First-principles data

Within DFT (PBEsol), the band of the Si-H stretch of SiH bonded to Ge and two Si (one mode per cell) at the reacting site before the step H* + H* → H2(g) (at the two atoms of one dimer (Si-H and Ge-H)) on Si(001)-2×1 without spectator adsorbates (A_cell = 2.4 nm²) is found to have an average interatomic distance in the bonds that stretch of 1.505 Å.